Simulation summary

vdW-DF2 gives the orthorhombic TiVO$_4$(110) surface in Pmma, no. 51 (thickness t = 7.9 Å) a work function of 5.19 eV. DFT (PBEsol) gives tetragonal ZrAuCu in I4mm, no. 107 (remark: without LO-TO splitting) a highest phonon wavenumber at q = 0 (without LO–TO splitting) of 212 1/cm. MACE-MPA-0 (machine-learned potential) gives Pt7Ag5 in C2/m a bulk modulus of 170 GPa. DFT (PBEsol) predicts that cubic V$_{12}$CoPd$_3$ in Fm$\bar{3}$, no. 202 has a N(E) within ~0.4 eV of E$_F$ of 1.257 states/eV per atom and an excess enthalpy over a mechanical mixture of Pm$\bar{3}$n V$_3$Co and Pm$\bar{3}$n V$_3$Pd of -2.520 meV atom⁻¹. DFT (PBEsol) gives a neutral Se vacancy in CdZn2SeTe2 in I-4m2 (30-atom cell) a calculated largest spacing between adjacent energy levels near the Fermi level of 1.243 eV and a calculated E$_{gap}$ (HOMO-LUMO) of 1.243 eV. PET-OMat-S+D3(BJ) (machine-learned potential) predicts that neutral Sn$_\text{Cu}$ in a sheet of Cu$_2$SnBr$_6$ (relative to the pure elements, supercell of 36 atoms) has a formation energy E$_f$ of -1.04 eV. DFT (r2SCAN) predicts that Sr2Y2O5 in C2/m has an enthalpy of formation of -3.48 eV per atom. PET-MAD-S 1.6 (machine-learned potential) gives monoclinic La$_2$AgZn in Pm, no. 6 (remark: doubtful: it relaxed to a cell whose proportions differ from the given one's by over 8%) an average volume per atom of 27.8 Å³/atom.